Simulation summary

| formula | space group | case | method | result |
|---|---|---|---|---|
| Sm₂CF₂ | P3̄m1 | temperature: 300 | DFT-r2SCAN | largest eigenvalue of κ_lat (r2SCAN, phonon BTE, T = 300 K) 6.35 W/m·K; isotopically pure average lattice thermal conductivity at 300 K (r2SCAN, BTE) 5.98 W/m·K; 4ph scattering rate Γ_4ph normalised by the total rate for heat-carrying modes at 300 K (BTE with r2SCAN force constants) 6 %; Λ_50 at 300 K (phonon BTE, r2SCAN) 22.3 nm |
| SrTiO₃ (STO) | Ima2 | temperature: 300, grain: 20 | DFT-r2SCAN | largest eigenvalue of κ_lat (r2SCAN, phonon BTE, T = 300 K) 6.17 W/m·K; lattice contribution to the thermal conductivity along the least conducting axis at 300 K, calculated by solving the BTE with the r²SCAN functional 5.03 W/m·K; ratio of maximum to minimum directional lattice thermal conductivity at 300 K from the Boltzmann transport equation with the r2SCAN functional 1.23; isotopically pure average lattice thermal conductivity at 300 K (r2SCAN, BTE) 5.45 W/m·K; average phonon linewidth-to-frequency ratio at 300 K from the Boltzmann transport equation with r2SCAN 4.7 %; wave-like tunneling fraction of the lattice thermal conductivity at 300 K from the Boltzmann transport equation with r2SCAN 20 % |
| Sr₃OI₃Cl | P1̄ | temperature: 300 | DFT-r2SCAN | largest eigenvalue of κ_lat (r2SCAN, phonon BTE, T = 300 K) 0.54 W/m·K; isotopically pure average lattice thermal conductivity at 300 K (r2SCAN, BTE) 0.40 W/m·K; 4ph scattering rate Γ_4ph normalised by the total rate for heat-carrying modes at 300 K (BTE with r2SCAN force constants) 15 %; Λ_50 at 300 K (phonon BTE, r2SCAN) 3.9 nm |
| beta-tantalum oxynitride | - | temperature: 300 | DFT-r2SCAN | largest eigenvalue of κ_lat (r2SCAN, phonon BTE, T = 300 K) 24.83 W/m·K; lattice contribution to the thermal conductivity along the least conducting axis at 300 K, calculated by solving the BTE with the r²SCAN functional 22.80 W/m·K; ratio of maximum to minimum directional lattice thermal conductivity at 300 K from the Boltzmann transport equation with the r2SCAN functional 1.09; isotopically pure average lattice thermal conductivity at 300 K (r2SCAN, BTE) 24.12 W/m·K; average phonon linewidth-to-frequency ratio at 300 K from the Boltzmann transport equation with r2SCAN 0.9 %; wave-like tunneling fraction of the lattice thermal conductivity at 300 K from the Boltzmann transport equation with r2SCAN 1 % |
| CuTh₂AsN₂ | P6₃/mmc | temperature: 300 | DFT-r2SCAN | largest eigenvalue of κ_lat (r2SCAN, phonon BTE, T = 300 K) 4.30 W/m·K; lowest directional κ_L at 300 K (r2SCAN) 1.82 W/m·K; ratio of the largest to the smallest principal lattice thermal conductivity at 300 K calculated with r2SCAN 2.4; isotopically pure average lattice thermal conductivity at 300 K (r2SCAN, BTE) 3.48 W/m·K; mean phonon Γ/ω (r2SCAN, 300 K) 3.9 %; wave-like tunneling fraction of the lattice thermal conductivity at 300 K from the Boltzmann transport equation with r2SCAN 4 % |
| rhombohedral lanthanum gallate | R3̄c | temperature: 300 | DFT-r2SCAN | largest eigenvalue of κ_lat (r2SCAN, phonon BTE, T = 300 K) 4.04 W/m·K; lattice contribution to the thermal conductivity along the least conducting axis at 300 K, calculated by solving the BTE with the r²SCAN functional 3.19 W/m·K; ratio of maximum to minimum directional lattice thermal conductivity at 300 K from the Boltzmann transport equation with the r2SCAN functional 1.26; isotopically pure average lattice thermal conductivity at 300 K (r2SCAN, BTE) 3.48 W/m·K; average phonon linewidth-to-frequency ratio at 300 K from the Boltzmann transport equation with r2SCAN 3.7 %; wave-like tunneling fraction of the lattice thermal conductivity at 300 K from the Boltzmann transport equation with r2SCAN 15 % |
| KTm₂PS₂ | P3̄m1 | temperature: 300 | DFT-r2SCAN | largest eigenvalue of κ_lat (r2SCAN, phonon BTE, T = 300 K) 6.81 W/m·K; isotopically pure average lattice thermal conductivity at 300 K (r2SCAN, BTE) 5.36 W/m·K; 4ph scattering rate Γ_4ph normalised by the total rate for heat-carrying modes at 300 K (BTE with r2SCAN force constants) 8 %; Λ_50 at 300 K (phonon BTE, r2SCAN) 32.2 nm |
| IrTeI | P21/m | temperature: 300 | r2SCAN+rVV10 | largest eigenvalue of κ_lat (r2SCAN, phonon BTE, T = 300 K) 16.77 W/m·K; isotopically pure average lattice thermal conductivity at 300 K (r2SCAN, BTE) 9.94 W/m·K; 4ph scattering rate Γ_4ph normalised by the total rate for heat-carrying modes at 300 K (BTE with r2SCAN force constants) 6 %; Λ_50 at 300 K (phonon BTE, r2SCAN) 49.1 nm |